Compound; System; Method; Remark; Distance from the vacancy to the nearest Zr atom after relaxation [Å]; Distance from the vacancy to the nearest Si atom after relaxation [Å]; Distance from the vacancy to the nearest O atom after relaxation [Å]; Distance from the vacancy to the nearest Hf atom after relaxation [Å]
shorted Hf0.5Zr0.5O2-based FeCAP (Pca21 phase, (001) orientation) with MoSi2(001) electrodes terminated by silicon; 8 cation planes thick, ordered alloy, tetragonal MoSi2 strained to fit the film, abrupt single-domain model, polarization counted from cubic fluorite, polarized from bottom to top, with one O vacancy in the outermost layer at the top interface, one per 53 Å², neutral cell; r2SCAN+rVV10; not checked against measurements; 1.90; 2.77; 1.98; 2.27